Interstitial As in MgO (space group Fm-3m) (charge -1) was studied in HSE06, where its distance from As to O (the nearest O) equals 1.78 Å, its stretching force constant between As and O (the nearest O) equals 27.5 eV/Å², its distance from As to Mg (the 3 nearest Mg) equals 2.23 Å and its stretching force constant between As and Mg (the 3 nearest Mg) equals 14.6 eV/Å².
Within HSE06, As incorporated on the Hf sublattice in monoclinic hafnium oxide (space group No. 14) (charge state +1) is found to have a distance from As to O (the 7th nearest O) of 2.91 Å and a stretching force constant between As and O (the 7th nearest O) of -1.7 eV/Å².